Calculated properties

(110) Nb$_{4}$VIr$_{5}$ surface (P4/mmm), film thickness 8.0 Å | r²SCAN | density of states within about 0.2 eV of the Fermi energy: 1.035 states/eV per atom